Relaxed structures from a DFT study of H2O adsorbed on Si-terminated Mo3Si(110) precovered with 17.7 O per nm²

They can include metastable forms and reference structures, such as a clean host or a free molecule. Learned potentials proposed many of the starting structures, and made any amorphous part.

A slab (H2Mo48O25Si24), relaxed in rev-vdW-DF2 with the first 32 atoms held:
99
Lattice="11.9807 0 0 -3.9936 11.2955 0 0 0 22.5" pbc="T T F"
Si 5.99 0 6
Si 9.984 1.412 6
Si 1.997 2.824 6
Si 5.99 4.236 6
Si -1.997 5.648 6
Si 1.997 7.06 6
Si 5.99 8.472 6
Si -1.997 9.884 6
Mo 0.499 0.706 6.865
Mo 3.494 0.706 6.865
Mo -0.499 3.53 6.865
Mo 8.486 3.53 6.865
Mo 4.493 6.354 6.865
Mo 7.488 6.354 6.865
Mo 0.499 9.178 6.865
Mo 3.494 9.178 6.865
Mo 7.987 0.706 7.729
Mo 5.99 2.118 7.729
Mo 3.994 3.53 7.729
Mo 1.997 4.942 7.729
Mo 0 6.354 7.729
Mo -1.997 7.766 7.729
Mo 7.987 9.178 7.729
Mo 5.99 10.589 7.729
Mo 1.498 2.118 8.594
Mo 10.483 2.118 8.594
Mo 6.489 4.942 8.594
Mo 9.485 4.942 8.594
Mo 2.496 7.766 8.594
Mo 5.491 7.766 8.594
Mo -1.498 10.589 8.594
Mo 1.498 10.589 8.594
Si 3.999 9.888 9.343
Si 3.991 1.445 9.42
Si 7.991 2.841 9.419
Si 0.002 4.33 9.384
Si 3.952 5.572 9.428
Si 0.021 8.461 9.444
Si 8.001 11.219 9.408
Si 7.989 7.075 9.46
Mo -1.503 6.506 10.325
Mo 9.479 0.631 10.374
Mo 6.636 0.691 10.417
Mo 5.52 3.504 10.384
Mo 2.524 3.566 10.406
Mo -2.549 9.192 10.435
Mo 6.445 9.247 10.423
Mo 1.433 6.266 10.634
Mo 0.004 2.066 10.909
Mo 3.904 7.64 10.959
Mo 0.018 10.643 11.025
Mo 10.023 3.59 11.139
Mo 5.994 6.356 11.103
Mo 1.985 9.204 11.105
Mo 1.976 0.665 11.307
Mo 7.959 4.998 11.376
Mo 4.421 1.943 12.008
Mo 7.819 2.268 12.01
O 1.126 3.451 12.008
Mo 7.482 10.895 12.048
Mo 3.741 5.095 12.145
O 4.924 9.071 12.07
Mo 8.231 7.756 12.152
Mo -0.332 8.099 12.178
O 2.907 10.703 12.249
O -0.91 4.554 12.737
Mo 4.888 11.025 12.693
Si -1.758 5.996 12.756
O 4.608 0.072 12.876
Mo 0.905 5.406 12.95
O 2.681 1.669 13.096
O 9.52 2.845 13.076
O 7.263 3.945 13.148
O 6.354 7.242 13.071
O 1.546 8.694 13.093
O -2.756 11.105 13.15
Si 10.968 2.052 13.22
O 8.657 5.947 13.198
Si 5.67 3.698 13.315
Si 2.684 7.441 13.287
Si -2.281 9.55 13.288
Si 6.112 0.537 13.468
Si 1.639 2.817 13.496
O 10.524 0.539 13.649
Si 5.33 8.388 13.62
O -0.591 6.669 13.737
O 7.681 1.067 13.777
O -0.812 9.271 13.829
O 2.331 4.214 13.893
O 4.83 4.937 13.874
O 8.443 8.703 13.898
O 5.383 2.132 13.97
O 0.227 2.48 14.26
O 1.802 6.487 14.259
O 3.919 7.909 14.283
H 1.593 9.781 14.319
O 5.637 9.801 14.288
O 1.972 10.622 14.803
H 2.802 10.372 15.267

A slab (H2Mo48O25Si24), relaxed in rev-vdW-DF2 with the first 32 atoms held:
99
Lattice="11.9807 0 0 -3.9936 11.2955 0 0 0 22.5" pbc="T T F"
Si 5.99 0 6
Si 9.984 1.412 6
Si 1.997 2.824 6
Si 5.99 4.236 6
Si -1.997 5.648 6
Si 1.997 7.06 6
Si 5.99 8.472 6
Si -1.997 9.884 6
Mo 0.499 0.706 6.865
Mo 3.494 0.706 6.865
Mo -0.499 3.53 6.865
Mo 8.486 3.53 6.865
Mo 4.493 6.354 6.865
Mo 7.488 6.354 6.865
Mo 0.499 9.178 6.865
Mo 3.494 9.178 6.865
Mo 7.987 0.706 7.729
Mo 5.99 2.118 7.729
Mo 3.994 3.53 7.729
Mo 1.997 4.942 7.729
Mo 0 6.354 7.729
Mo -1.997 7.766 7.729
Mo 7.987 9.178 7.729
Mo 5.99 10.589 7.729
Mo 1.498 2.118 8.594
Mo 10.483 2.118 8.594
Mo 6.489 4.942 8.594
Mo 9.485 4.942 8.594
Mo 2.496 7.766 8.594
Mo 5.491 7.766 8.594
Mo -1.498 10.589 8.594
Mo 1.498 10.589 8.594
Si 3.989 9.898 9.333
Si 3.973 1.438 9.43
Si 7.981 2.837 9.423
Si -0.007 4.297 9.373
Si -0.005 8.463 9.43
Si 7.994 11.201 9.443
Si 3.949 5.55 9.475
Si 7.997 7.061 9.472
Mo 9.479 0.639 10.376
Mo 6.603 0.71 10.436
Mo 5.484 3.51 10.36
Mo -1.468 6.487 10.357
Mo 6.461 9.218 10.416
Mo 2.502 3.571 10.451
Mo 1.469 6.276 10.482
Mo -2.548 9.161 10.471
Mo 0.005 2.018 10.935
Mo 3.951 7.677 10.924
Mo -0.016 10.622 11.017
Mo 10.009 3.59 11.121
Mo 5.958 6.329 11.108
Mo 1.938 9.191 11.086
Mo 7.993 4.997 11.322
Mo 1.859 0.577 11.419
Mo 4.322 2.008 12.006
Mo 7.753 2.312 12.02
O 1.122 3.399 12.04
O 4.995 9.119 12.011
Mo 8.294 7.674 12.176
Mo -0.254 8.064 12.196
Mo 7.371 10.722 12.194
O 2.802 10.701 12.263
Mo 3.616 5.124 12.35
Mo 4.779 11.139 12.584
O -0.877 4.543 12.68
Mo 0.977 5.379 12.733
O 4.515 0.124 12.818
Si -1.639 6.013 12.879
O 9.447 2.933 13.047
O 6.382 7.125 13.034
O 2.579 1.61 13.123
O 7.164 3.988 13.108
O 1.56 8.664 13.118
Si 10.862 2.067 13.194
O 8.757 5.841 13.189
Si 2.93 7.74 13.191
Si 5.581 3.737 13.348
O -2.839 10.963 13.282
Si 6.009 0.577 13.448
Si -2.223 9.452 13.39
Si 5.563 8.453 13.503
O 10.278 0.624 13.645
Si 1.539 2.758 13.582
O 7.571 1.089 13.781
O 2.441 6.31 13.754
O -0.373 6.623 13.811
O -0.698 9.313 13.856
O 6.464 9.678 13.938
O 5.29 2.158 13.961
O 4.782 4.94 14.027
O 8.756 8.346 14.018
O 2.199 4.105 14.095
O 0.098 2.411 14.273
O 4.095 8.315 14.256
H 0.894 10.164 14.588
O 1.646 10.79 14.871
H 2.376 10.269 15.268

A slab (H2Mo48O25Si24), relaxed in rev-vdW-DF2 with the first 32 atoms held:
99
Lattice="11.9807 0 0 -3.9936 11.2955 0 0 0 22.5" pbc="T T F"
Si 5.99 0 6
Si 9.984 1.412 6
Si 1.997 2.824 6
Si 5.99 4.236 6
Si -1.997 5.648 6
Si 1.997 7.06 6
Si 5.99 8.472 6
Si -1.997 9.884 6
Mo 0.499 0.706 6.865
Mo 3.494 0.706 6.865
Mo -0.499 3.53 6.865
Mo 8.486 3.53 6.865
Mo 4.493 6.354 6.865
Mo 7.488 6.354 6.865
Mo 0.499 9.178 6.865
Mo 3.494 9.178 6.865
Mo 7.987 0.706 7.729
Mo 5.99 2.118 7.729
Mo 3.994 3.53 7.729
Mo 1.997 4.942 7.729
Mo 0 6.354 7.729
Mo -1.997 7.766 7.729
Mo 7.987 9.178 7.729
Mo 5.99 10.589 7.729
Mo 1.498 2.118 8.594
Mo 10.483 2.118 8.594
Mo 6.489 4.942 8.594
Mo 9.485 4.942 8.594
Mo 2.496 7.766 8.594
Mo 5.491 7.766 8.594
Mo -1.498 10.589 8.594
Mo 1.498 10.589 8.594
Si 3.987 9.892 9.324
Si 3.993 1.459 9.42
Si 8.002 2.835 9.429
Si 0.019 4.338 9.412
Si 3.939 5.568 9.416
Si 8.011 7.069 9.44
Si 0.02 8.44 9.444
Si -3.964 11.257 9.422
Mo -1.507 6.481 10.337
Mo 6.48 9.254 10.339
Mo 9.515 0.642 10.374
Mo 6.631 0.674 10.426
Mo 5.535 3.48 10.396
Mo -2.536 9.202 10.401
Mo 2.524 3.566 10.452
Mo 1.423 6.258 10.795
Mo -0.001 2.104 10.946
Mo 3.914 7.686 10.887
Mo 6.029 6.333 11.036
Mo -0.014 10.671 11.037
Mo 1.943 9.211 11.071
Mo 10.032 3.569 11.184
Mo 1.998 0.714 11.288
Mo 7.96 4.974 11.414
O 5.006 9.122 11.931
Mo 4.419 1.927 12.046
Mo 7.823 2.236 12.028
Mo 7.511 10.777 12.048
O 1.138 3.471 12.134
Mo 3.911 5.107 12.107
Mo 8.217 7.761 12.088
Mo -0.455 8.116 12.194
O 2.861 10.686 12.226
Mo 4.829 11.049 12.609
O -0.965 4.529 12.835
Si -1.8 5.978 12.768
O 4.585 0.046 12.936
O 6.365 7.274 13.022
O 9.551 2.714 13.093
Si 2.205 7.345 13.051
O 1.426 8.788 13.089
O -2.692 11.202 13.08
O 2.716 1.772 13.171
Si 10.931 1.804 13.238
O 7.298 3.921 13.199
Mo 0.824 5.357 13.208
O 8.613 5.999 13.217
O 3.868 7.24 13.191
Si -2.324 9.617 13.223
Si 5.712 3.623 13.347
Si 5.161 8.289 13.427
Si 6.102 0.489 13.504
Si 1.546 2.764 13.631
O 8.126 9.094 13.636
O 10.435 0.297 13.71
O 7.671 1.05 13.76
O -0.671 6.656 13.791
O 4.748 4.783 13.903
O -0.979 9.191 13.94
O 5.398 2.083 14.015
O 0.145 2.232 14.297
O 1.944 4.155 14.335
O 1.746 6.579 14.408
O 4.766 9.485 14.389
H 1.596 9.819 14.525
O 2.172 10.584 14.849
H 3.108 10.206 14.944

A slab (Mo48O24Si24), relaxed in rev-vdW-DF2 with the first 32 atoms held:
96
Lattice="11.9807 0 0 -3.9936 11.2955 0 0 0 22.5" pbc="T T F"
Si 5.99 0 6
Si 9.984 1.412 6
Si 1.997 2.824 6
Si 5.99 4.236 6
Si -1.997 5.648 6
Si 1.997 7.06 6
Si 5.99 8.472 6
Si -1.997 9.884 6
Mo 0.499 0.706 6.865
Mo 3.494 0.706 6.865
Mo -0.499 3.53 6.865
Mo 8.486 3.53 6.865
Mo 4.493 6.354 6.865
Mo 7.488 6.354 6.865
Mo 0.499 9.178 6.865
Mo 3.494 9.178 6.865
Mo 7.987 0.706 7.729
Mo 5.99 2.118 7.729
Mo 3.994 3.53 7.729
Mo 1.997 4.942 7.729
Mo 0 6.354 7.729
Mo -1.997 7.766 7.729
Mo 7.987 9.178 7.729
Mo 5.99 10.589 7.729
Mo 1.498 2.118 8.594
Mo 10.483 2.118 8.594
Mo 6.489 4.942 8.594
Mo 9.485 4.942 8.594
Mo 2.496 7.766 8.594
Mo 5.491 7.766 8.594
Mo -1.498 10.589 8.594
Mo 1.498 10.589 8.594
Si 3.986 9.903 9.331
Si 3.974 1.43 9.439
Si 7.981 2.841 9.42
Si -0.005 4.296 9.368
Si -0.007 8.481 9.438
Si 7.997 11.206 9.444
Si 3.948 5.551 9.47
Si 7.996 7.063 9.465
Mo -1.466 6.489 10.345
Mo 9.481 0.632 10.383
Mo 6.614 0.722 10.428
Mo 5.472 3.504 10.365
Mo 6.456 9.226 10.412
Mo 2.503 3.578 10.454
Mo 1.464 6.276 10.473
Mo -2.548 9.164 10.467
Mo 0.016 2.025 10.934
Mo 3.939 7.674 10.925
Mo 10.021 3.591 11.106
Mo 5.954 6.329 11.097
Mo 1.944 9.185 11.085
Mo 0.001 10.655 11.058
Mo 7.998 5.002 11.303
Mo 1.88 0.576 11.43
Mo 4.297 1.984 12.038
Mo 7.797 2.327 12.022
O 1.135 3.397 12.044
O 4.995 9.098 12.002
Mo 8.275 7.668 12.158
Mo -0.274 8.069 12.185
O 2.873 10.674 12.219
Mo 7.381 10.76 12.164
Mo 3.61 5.155 12.336
Mo 4.828 11.09 12.627
O -0.872 4.544 12.658
Mo 0.976 5.383 12.72
Si -1.637 6.012 12.865
O 4.579 0.077 12.969
O 9.461 2.95 13.049
O 6.386 7.124 13.032
O 7.18 4.013 13.082
O 1.538 8.707 13.102
Si 6.095 0.719 13.176
O 2.58 1.609 13.15
Si 10.884 2.099 13.2
O 8.761 5.848 13.176
Si 2.896 7.783 13.222
Si 5.594 3.788 13.321
O -2.854 10.984 13.284
Si -2.297 9.452 13.363
Si 5.547 8.432 13.503
O 10.321 0.651 13.648
Si 1.556 2.776 13.597
O 2.419 6.332 13.736
O 7.602 1.05 13.806
O -0.373 6.611 13.797
O -0.773 9.251 13.767
O 5.324 2.22 13.927
O 6.372 9.732 13.901
O 4.79 4.988 13.998
O 8.667 8.366 14
O 2.231 4.127 14.076
O 0.111 2.452 14.284
O 4.097 8.286 14.259
